{"compound": "Ba8PtGa2", "space_group": "C2/m", "method": "r2SCAN+rVV10", "saturation magnetization [T]": 0.011, "spin polarization P at the Fermi energy [%]": -6}
{"compound": "C11H12N4", "space_group": "C2/c", "method": "HSE06 hybrid DFT", "calculated electronic band gap [eV]": 4.64}
{"compound": "Zr₂Ti₄In₃N₃", "space_group": "No. 15", "method": "r2SCAN meta-GGA", "calculated electronic band gap [eV]": 0.00}
{"compound": "InSnSbSe", "space_group": "No. 160", "method": "r2SCAN+rVV10", "wavelength of the dip in R(λ) [nm]": 410, "R at the reflectance dip [%]": 45}
{"compound": "C₁₅H₁₆INO", "space_group": "No. 2", "method": "r2SCAN+rVV10", "hole mass 14° off the (010) normal [mₑ]": 6.1, "effective hole mass 23° away from the [11̄1̄] direction [mₑ]": 8.6, "effective hole mass 8° away from the [101] direction [mₑ]": 34}
{"compound": "La₂MnScS₆", "space_group": "No. 14", "method": "HSE06 hybrid DFT", "calculated min. direct gap [eV]": 0.81}
{"compound": "Y2Ir4SnGe3", "space_group": "P-4m2", "method": "r2SCAN meta-GGA", "interband ε2 at 3 eV": 12, "interband ε2 at 5 eV": 8.6}
{"compound": "Ti₁₂ZnIn₃", "space_group": "No. 123", "method": "r2SCAN meta-GGA", "density of states at the Fermi level [per eV per atom]": 0.62}
{"compound": "Cs₂CeI₄Cl₂", "space_group": "No. 12", "method": "r2SCAN+rVV10", "EFG Vzz (Cs) [×10²¹ V/m²]": -1.91, "EFG asymmetry parameter η at the Cs site": 0.78, "magnitude of the Cs quadrupole coupling constant [MHz]": 0.158, "highest nuclear quadrupole resonance frequency of cesium [MHz]": 0.032, "EFG Vzz (Ce) [×10²¹ V/m²]": -12.6, "EFG asymmetry parameter η at the Ce site": 0.17}
{"compound": "monoclinic PrSc₃(BO₃)₄", "method": "r2SCAN meta-GGA", "energy separation ΔE to the next valence band [eV]": 0.00}
{"compound": "Rb₂PbBr₄", "space_group": "No. 55", "method": "r2SCAN+rVV10", "B/G": 2.33, "vl [km s⁻¹]": 2.48, "S-wave velocity VS [km s⁻¹]": 1.29, "average acoustic velocity [km s⁻¹]": 1.45, "Debye temperature [K]": 128, "lower limit of lattice thermal conductivity [W m⁻¹ K⁻¹]": 0.25}
{"compound": "Ti2CN", "space_group": "P4/mmm", "method": "r2SCAN meta-GGA", "interband ε2 at 0.5 eV": 23, "interband ε2 at 0.75 eV": 18, "interband ε2 at 1 eV": 10, "interband ε2 at 1.25 eV": 7.5, "interband ε2 at 1.5 eV": 6.5, "interband ε2 at 2 eV": 6.5}